ordered Ga₀.₅Al₀.₅Sb (#156), uniaxial strain ε = -1% along [0001] | PET-OMAD-S+D3(BJ) (machine-learned potential) | ΔE vs. the undeformed cell: 0.851 meV atom⁻¹ | axial stress under uniaxial loading (tensile positive): -0.970 GPa
Ca1 Ga1 N3 Sr2 (#123), sheared by +5.4% between the [110] and [001] axes | rev-vdW-DF2 | ΔE vs. the undeformed cell: 5.651 meV atom⁻¹ | tangential stress: 1.786 GPa
Al2 O4 Sr1 (#5), -0.75% (010) biaxial strain | DFT-PBEsol | ΔE vs. the undeformed cell: 0.660 meV atom⁻¹ | average in-plane stress (σxx + σyy)/2 (tensile > 0): -1.035 GPa
Pb5 S4 Se2 Sn1 (#164), +1.2% (112̄0) biaxial strain | r2SCAN+rVV10 | ΔE vs. the undeformed cell: 2.530 meV atom⁻¹ | average in-plane stress (σxx + σyy)/2 (tensile > 0): 1.241 GPa